DFT results

When CuPd2O3 (copper palladium oxide) (Cmme) is calculated with r2SCAN+U, the density is 7.52 g cm⁻³ and the Fermi-level density of states is 0.053 per eV per atom. We ran r2SCAN meta-GGA on Y2O2(CN2) (yttrium oxide carbodiimide) (P-3m1) and found that its density is 4.26 g cm⁻³, its ΔE vs. competing phases is -66 meV atom⁻¹ and its cohesion energy is 6.84 eV/atom. When CuVMoI6 (copper vanadium molybdenum iodide) (Fdd2) is calculated with r2SCAN+U+rVV10, the density is 5.16 g cm⁻³ and the ΔE vs. competing phases is 67 meV atom⁻¹. When CdSn2As2 (cadmium tin arsenide) (I41/amd) is calculated with r2SCAN+rVV10, the density is 5.61 g cm⁻³, the ΔE vs. competing phases is 58 meV atom⁻¹, the cohesion energy is 2.96 eV/atom and the Fermi-level density of states is 0.21 per eV per atom. We ran r2SCAN+rVV10 on Ga5BiP4 (P1) and found that its density is 5.37 g cm⁻³, its ΔE vs. competing phases is 37 meV atom⁻¹, its cohesion energy is 3.56 eV/atom and its Fermi-level density of states is 0.09 per eV per atom. When FeZrF7 (iron zirconium fluoride) (P4/mbm) is calculated with r2SCAN+U+rVV10, the density is 3.95 g cm⁻³ and the ΔE vs. competing phases is 96 meV atom⁻¹. We ran r2SCAN+rVV10 on La2PdSiO6 (P21/c) and found that its density is 5.98 g cm⁻³, its ΔE vs. competing phases is 78 meV atom⁻¹ and its cohesion energy is 6.45 eV/atom. We ran r2SCAN+rVV10 on intermetallic LiGaSn7 (P-43m) and found that its density is 5.56 g cm⁻³, its ΔE vs. competing phases is 9 meV atom⁻¹, its cohesion energy is 3.31 eV/atom and its Fermi-level density of states is 0.02 per eV per atom.